First-principles data

When MgLaLuSiO₆ (R3) is calculated with r2SCAN, the theoretical band gap is 5.54 eV.
We ran HSE06 on SrRhAl6 (P4/mmm) and found that its theoretical band gap is 0.00 eV.